When an O atom (bonded to 2 In, 1 Ga and 1 Zn; to 1 In, 1 Ga and 1 Zn without the defect; 3.10 Å from the defect) at an O vacancy (charge 0; the missing O was bonded to 1 In, 1 Ga and 2 Zn; nearest metals Zn at 1.7 Å, Ga at 1.8 Å, Zn at 2.3 Å, In at 2.4 Å and Zn at 2.9 Å) in InGaZnO$_4$ quenched into the amorphous state at 3 K ps⁻¹ is calculated with LAK on r2SCAN geometries (remark: such values missed their lab check; a learned potential made the glass; the sign means little, as η is near 1), the ¹⁷O C_Q is 2.63 MHz.